{"formula": "CuZr", "sg": "Pm-3m", "case": "+3% uniaxial strain along [111]", "xc": "MEAM (force field)", "lowest optical-branch frequency at the BZ center (negative for an imaginary mode) [cm⁻¹]": 160.5}
{"formula": "SrAg3Al2", "sg": "P6/mmm", "xc": "HSE06", "near-Fermi-level density of states (DOS, window half-width ≈ 0.2 eV) [states/eV per atom]": 0.357}
{"formula": "MnPb4", "sg": "Fmmm", "case": "+2% biaxial strain in the (001) plane", "xc": "r2SCAN", "remark": "not the ground state; doubtful: the average over energy may be far from the value at the Fermi level itself, and can even change the other way", "near-Fermi-level density of states (DOS, window half-width ≈ 0.4 eV) [states/eV per atom]": 0.598}
{"formula": "AuCd4", "sg": "I4/mmm", "xc": "PBEsol", "crystallographic density D_x [g/cm^3]": 10.83, "average nearest-neighbour interatomic distance [Å]": 2.973, "unit-cell edge length a [Å]": 3.063, "c [Å]": 21.13, "avg. NN distance at the Cd site (12 neighbors) [Å]": 3.059}
{"formula": "AlB4NP4", "sg": "R3m", "case": "at 5 GPa", "xc": "HISS", "near-Fermi-level density of states (DOS, window half-width ≈ 0.2 eV) [states/eV per atom]": 0.109}
{"formula": "TaTi7N4", "sg": "P3m1", "xc": "HSE06", "atomic volume [Å³ per atom]": 12.3}
{"formula": "Ba3ZrTi2O9", "sg": "Pmm2", "case": "+2% biaxial strain in the (010) plane", "xc": "PBEsol", "atomic volume [Å³ per atom]": 13.8}
{"formula": "TiMoMn4", "sg": "F-43m", "case": "+1.6% biaxial strain in the (001) plane, other dimensions held", "xc": "r2SCAN", "remark": "doubtful: the average over energy may be far from the value at the Fermi level itself, and can even change the other way", "near-Fermi-level density of states (DOS, window half-width ≈ 0.2 eV) [states/eV per atom]": 1.512}